First-principles data

1. ZnAl2O4 spinel [Fd-3m], -3% biaxial strain in the (110) plane: SCAN0 calculated smallest direct gap 7.205 eV
2. MgScIrCu [F-43m]: GGA-PBEsol mean atomic volume 15.6 Å³/atom
3. monoclinic SnZn2SeS3 [No. 8]: r²SCAN+SOC E_f -0.72 eV atom⁻¹
4. AgGa3As2Se2 [P-4m2]: r²SCAN+D3(BJ)-ATM electron effective mass m* 0.06 m0
5. monoclinic Nb2Cu4TlKS8 [No. 6]: GGA-PBEsol ε_∞ (isotropic average) 6.520, long-wavelength refractive index n_∞ averaged over polarisation directions 2.553
6. Y2O2Te [P-3m1]: MACE-MPA-0 (machine-learned potential) C44 46.76 GPa, ν (Hill average) 0.255, polycrystalline longitudinal sound velocity 4.820 km/s, polycrystalline transverse sound velocity 2.766 km/s, θ_D from elastic constants 340.1 K
7. monoclinic AlAuCs2H6 [No. 8]: GGA-PBEsol (remark: without LO-TO splitting) highest phonon wavenumber at q = 0 (without LO–TO splitting) 2044 1/cm
8. rhombohedral MoTa2N3 [No. 155]: HSE12s mean atomic volume 10.3 Å³/atom
9. monoclinic ZnMg3CdS2Te3 [No. 8]: TASK calculated E_gap 2.75 eV
10. orthorhombic Cd3MgS2Se2 [No. 42]: GGA-PBEsol mean atomic volume 25.8 Å³/atom
11. TiAl3-type Ga3Nb, [001] axis strained uniaxially by -0.8%: GGA-PBEsol calculated E_gap 0.00 eV
12. tetragonal AuMg5 [No. 123]: optB88-vdW DOS within ~0.2 eV of E_F 0.370 states/eV per atom
13. tetragonal SnCaS2 [No. 123], (001) biaxial strain, ε = -3%: r²SCAN+rVV10 mean atomic volume 22.3 Å³/atom
14. MgTaRh2 [I4/mmm]: GGA-PBEsol (remark: without LO-TO splitting) highest phonon wavenumber at q = 0 (without LO–TO splitting) 330 1/cm
15. orthorhombic Al3PAsSb [No. 21]: evGW0@r²SCAN calculated E_gap 1.57 eV
16. tetragonal MgGaZn2Li [No. 119]: HSE (remark: doubtful: the cell is unstable against strain in DFT) C11 -44.16 GPa, C12 118.1 GPa, C13 35.93 GPa, C33 77.36 GPa, C44 9.49 GPa
17. trigonal PtTi3Se8 [No. 164]: HSE06+D3(BJ) E_f -1.06 eV atom⁻¹
18. rhombohedral Zn5Be2S4Se3 [No. 160]: GGA-PBEsol mean atomic volume 19.0 Å³/atom
19. hexagonal Al3NiIr2Ti3 [No. 189]: optPBE-vdW E_f -0.81 eV atom⁻¹
20. rhombohedral Zn4S3Te [No. 160]: vdW-DF2 E_f -0.80 eV atom⁻¹
21. orthorhombic Al3Ga2Sb5 [No. 44]: GGA-PBEsol bulk elastic modulus 53 GPa
22. cubic SnMoNb6 [No. 200]: MS1 mean atomic volume 17.9 Å³/atom
23. orthorhombic Ca8N2P2TeSe [No. 38]: r²SCAN ε_∞ (isotropic average) 6.593, long-wavelength refractive index n_∞ averaged over polarisation directions 2.568
24. trigonal Ba3OSe2 [No. 164]: HSE density 5.310 g/cm3, mean nearest-neighbor separation 3.081 angstrom, lattice parameter a 4.393 angstrom, c 10.96 angstrom, mean bond length between the Se site and its 6 nearest neighbours 3.239 angstrom